DFT results

r2SCAN+rVV10 predicts that triclinic CdV2O2F8 (P-1, No. 2) has an effective mass of electrons of 40.00 mₑ.